Computed values

With ωB97M-V//r2SCAN+rVV10, we obtain for adsorbed SOCl2 on alpha-cristobalite SiO2(101), 4.9 single SiOH/nm² (adsorbed as the whole molecule, 0.61 per square nanometre) (remark: the same calculation in r2SCAN+rVV10 missed its lab check) an adsorption energy (negative if bound) of -0.56 eV.

With rev-vdW-DF2, we obtain for PF3 adsorbed on Ru(0001) with an N precoverage of 3.8 nm⁻² (1.59 nm² surface supercell) (remark: this method missed its lab check on clean surfaces) an adsorption energy (negative if bound) of -1.64 eV.